the product complex of the gas-phase ligand exchange NbHF4 + SiH4 → NbH2F3 + SiH3F, singlet by ωB97X-D3(BJ) -> niobium–fluorine distance for the bond that the reaction cleaves 2.36 Å, Mayer bond order (MBO) of the Nb–F bond cleaved during the reaction 0.16, silicon–hydrogen distance for the bond that the reaction cleaves 2.68 Å, Mayer bond order (MBO) of the Si–H bond cleaved during the reaction 0.02, niobium–hydrogen distance for the bond that the reaction forms 1.75 Å, Mayer bond order for the niobium–hydrogen bond established in the course of the reaction 0.94